Within PBEsol, substitutional vanadium in diamond-cubic Ge in Fd3̄m (net charge: -1, number of unpaired electrons: 2) (remark: from a small supercell, whose images affect the defect strongly; the host's gap nearly or wholly closes in this functional) is found to have a V–Ge stretching force constant for the 4 nearest Ge neighbors of 7.8 eV/Å².